NaMgCd3P3 in R3m by HSE06 hybrid DFT => theoretical minimum vertical gap between the valence and conduction bands 1.02 eV
HoLuS3 in R32 by HSE06 hybrid DFT (remark: 4f levels left out) => theoretical minimum vertical gap between the valence and conduction bands 3.66 eV
Ba2SrWO6 in C2 by HSEsol => theoretical minimum vertical gap between the valence and conduction bands 3.51 eV, ρ 5.31 g/cm³
BaSrHgSn in F-43m by HSE06 hybrid DFT => theoretical minimum vertical gap between the valence and conduction bands 0.70 eV
Ge2As2Te5 in P-3m1 by HSE06 hybrid DFT => theoretical minimum vertical gap between the valence and conduction bands 0.60 eV
La2MnN3 in Immm by HSE06 hybrid DFT => theoretical minimum vertical gap between the valence and conduction bands 1.02 eV, ρ 6.83 g/cm³
Tl2MnF6 in P-3m1 by r²SCAN+U => theoretical minimum vertical gap between the valence and conduction bands 2.83 eV
LiTl2MoF6 in Fm-3m by r²SCAN+U => theoretical minimum vertical gap between the valence and conduction bands 3.50 eV